First-principles data

RuRh3Co2 [P3m1], (11-20) surface, 7.9 Å film; r2SCAN; γ_surf: 2.5 J/m²
BaAg2GeS4 [#23]; HSE06; ΔE_f: -0.9 eV per atom